DFT results

We ran DFT-HSE06 on a sheet of S2 Se3 Sn3 Te1 and found that its calculated band gap is 1.20 eV.

We ran DFT (LDA) on Hf1 S8 Ti2 Zr1 (space group P2, no. 3) and found that its calculated band gap is 0.48 eV.